| Crystal | Case | Theory | Remark | Result |
|---|---|---|---|---|
| tetragonal BaTiO<sub>3</sub>(001) thin film (space group P4mm) with platinum (001) top and bottom electrodes shorted together | film of 17 cation planes ending in BaO, fcc Pt taking the film's in-plane lattice, abrupt single-domain model, one complete Pb layer replacing the outermost cations at the top interface, top interface at the head of P | RPBE on r²SCAN+rVV10 geometries | not checked against measurements | shift in the top-electrode electron injection barrier, referenced to the stoichiometric interface -0.44 eV |
| (0001)-oriented wurtzite AlN between short-circuited titanium-terminated TiN(111) electrodes | 8 cation planes thick, rock-salt TiN strained to fit the film, abrupt single-domain model, with 1 N added for each outermost cation at its top interface, polarized toward the top interface | PBEsol on r²SCAN+rVV10 geometries | not checked against measurements; sensitive to spin in the reference capacitor | shift in the top-electrode electron injection barrier, referenced to the stoichiometric interface 0.62 eV |
| shorted metal-ferroelectric-metal structure of Pca2_1 Hf<sub>0.5</sub>Zr<sub>0.5</sub>O<sub>2</sub>(001) with O-terminated IrO<sub>2</sub>(100) as top and bottom electrodes | 8 cation planes thick, ordered alloy, rutile IrO2 strained to fit the film, abrupt single-domain model, polarization counted from cubic fluorite, with 1/2 O added for each outermost cation at its top interface, polarized toward the top interface, reached by spontaneous reversal from the opposite polarity | LDA on r²SCAN+rVV10 geometries | not checked against measurements; the reference film became distorted at an interface | shift of the top interface's electron barrier from the stoichiometric interface's (with the stoichiometric capacitor polarized the opposite way) -0.82 eV |
| Pca2_1 Hf<sub>0.5</sub>Zr<sub>0.5</sub>O<sub>2</sub>(111) ferroelectric capacitor with Pt(111) electrodes under short-circuit boundary conditions | 6 cation planes thick, ordered alloy, fcc Pt strained to fit the film, abrupt single-domain model, polarization counted from cubic fluorite, with Al in place of all the outermost cations and 1/2 O removed for each outermost cation at its top interface, polarized toward the top interface | RPBE on r²SCAN+rVV10 geometries | not checked against measurements; an electrode reconstructed; an electrode reconstructed in the reference capacitor | shift in the top-electrode electron injection barrier, referenced to the stoichiometric interface 0.48 eV |
| shorted metal-ferroelectric-metal structure of Pca2_1 Hf<sub>0.5</sub>Zr<sub>0.5</sub>O<sub>2</sub>(001) with W(110) as top and bottom electrodes | 8 cation layers thick, ordered alloy, bcc W strained to match the film, abrupt single-domain model, polarization referenced to cubic fluorite, top interface with all outermost cations replaced by Sc and 1/2 O removed per outermost cation, polarization pointing away from that interface | r²SCAN+rVV10 | not checked against measurements | shift in the top-electrode electron injection barrier, referenced to the stoichiometric interface 0.84 eV |
| shorted metal-ferroelectric-metal structure of Pca2_1 ZrO<sub>2</sub>(001) with Mo(110) as top and bottom electrodes | 8 cation planes thick, bcc Mo strained to fit the film, abrupt single-domain model, polarization counted from cubic fluorite, with 1/2 O added and 1/2 H added for each outermost cation at its top interface, polarized toward the top interface | TASK on r²SCAN+rVV10 geometries | not checked against measurements | shift in the top-electrode electron injection barrier, referenced to the stoichiometric interface -0.06 eV |
| a shorted capacitor of polar (Pca21) Hf0.5Zr0.5O2 (001) between Ta-ended TaN(111) electrodes | 8 cation planes thick, ordered alloy, rock-salt TaN strained to fit the film, abrupt single-domain model, polarization counted from cubic fluorite, with 1/2 O removed and 1/2 F added for each outermost cation at its top interface, polarized toward the top interface | LDA on r²SCAN+rVV10 geometries | not checked against measurements; an electrode reconstructed; an electrode reconstructed in the reference capacitor | shift in the top-electrode electron injection barrier, referenced to the stoichiometric interface -0.27 eV |
| a shorted capacitor of polar (Pca21) ZrO2 (001) between Ti-ended TiN(111) electrodes | 8 cation planes thick, rock-salt TiN strained to fit the film, abrupt single-domain model, polarization counted from cubic fluorite, with 1 O removed for each outermost cation at its top interface, polarized away from the top interface | TASK on r²SCAN+rVV10 geometries | not checked against measurements; a band edge is near the Fermi level in r2SCAN+rVV10, so carriers may spill into the film; electrons in the film probably pin an interface's barrier; a band edge is near the Fermi level in r2SCAN+rVV10, so carriers may spill into the film in the reference capacitor; electrons in the film probably pin an interface's barrier in the reference capacitor | shift in the top-electrode electron injection barrier, referenced to the stoichiometric interface 0.37 eV |
| a shorted capacitor of wurtzite Al0.67Sc0.33N (0001) between Ti-ended TiN(111) electrodes | 8 cation planes thick, ordered alloy with zigzag chains of the rarer cation, rock-salt TiN strained to fit the film, single domain, with Mg in place of all the outermost cations at its top interface, polarized away from the top interface | PBEsol on r²SCAN+rVV10 geometries | not checked against measurements; the electrode is strained by up to 5.6% | shift in the top-electrode electron injection barrier, referenced to the stoichiometric interface 0.79 eV |
| a shorted capacitor of wurtzite AlN (0001) between Pt(111) electrodes | 8 cation planes thick, fcc Pt strained to fit the film, abrupt single-domain model, with 1/3 N added for each outermost cation at its top interface, polarized toward the top interface | TASK on r²SCAN+rVV10 geometries | not checked against measurements; an electrode reconstructed; an electrode reconstructed in the reference capacitor | shift in the top-electrode electron injection barrier, referenced to the stoichiometric interface -0.53 eV |
| shorted metal-ferroelectric-metal structure of Pca2_1 Hf<sub>0.5</sub>Zr<sub>0.5</sub>O<sub>2</sub>(111) with Ru(0001) as top and bottom electrodes | 6 cation planes thick, ordered alloy, hcp Ru strained to fit the film, abrupt single-domain model, polarization counted from cubic fluorite, with Hf in place of all the outermost cations at its top interface, polarized away from the top interface | TASK on r²SCAN+rVV10 geometries | not checked against measurements | shift in the top-electrode electron injection barrier, referenced to the stoichiometric interface -0.07 eV |
| short-circuited Ru(0001)/wurtzite AlN(0001)/Ru(0001) capacitor | 8 cation planes thick, hcp Ru strained to fit the film, abrupt single-domain model, with 1/3 H added for each outermost cation at its top interface, polarized toward the top interface | r²SCAN+rVV10 | not checked against measurements; sensitive to the k-mesh in the reference capacitor | shift in the top-electrode electron injection barrier, referenced to the stoichiometric interface -0.08 eV |
| a shorted capacitor of wurtzite Al0.67Sc0.33N (0001) between Mo(110) electrodes | 8 cation planes thick, ordered alloy with zigzag chains of the rarer cation, bcc Mo strained to fit the film, single domain, with Si in place of all the outermost cations at its top interface, polarized away from the top interface | r²SCAN+rVV10 | not checked against measurements; an interface reacted | shift in the top-electrode electron injection barrier, referenced to the stoichiometric interface -0.23 eV |
| shorted metal-ferroelectric-metal structure of Pca2_1 Hf<sub>0.5</sub>Zr<sub>0.5</sub>O<sub>2</sub>(001) with Mo(110) as top and bottom electrodes | 8 cation monolayers, ordered alloy, bcc Mo adapted to the film's in-plane lattice, sharp single-domain model, polarization taken relative to cubic fluorite, top interface with all outermost cations substituted by Nb and 1/2 additional O per outermost cation, polarization pointing from the top interface toward the bottom | RPBE on r²SCAN+rVV10 geometries | not checked against measurements | shift in the top-electrode electron injection barrier, referenced to the stoichiometric interface 0.50 eV |
| shorted metal-ferroelectric-metal structure of Pca2_1 HfO<sub>2</sub>(001) with Mo(110) as top and bottom electrodes | 8 cation planes thick, bcc Mo strained to fit the film, abrupt single-domain model, polarization counted from cubic fluorite, with 1/2 H added for each outermost cation at its top interface, polarized away from the top interface | TASK on r²SCAN+rVV10 geometries | not checked against measurements | shift in the top-electrode electron injection barrier, referenced to the stoichiometric interface -0.13 eV |
| shorted metal-ferroelectric-metal structure of Pca2_1 ZrO<sub>2</sub>(001) with W(110) as top and bottom electrodes | 8 cation planes thick, bcc W strained to fit the film, abrupt single-domain model, polarization counted from cubic fluorite, with 1/2 F added for each outermost cation at its top interface, polarized away from the top interface | PBEsol on r²SCAN+rVV10 geometries | not checked against measurements | shift in the top-electrode electron injection barrier, referenced to the stoichiometric interface -0.26 eV |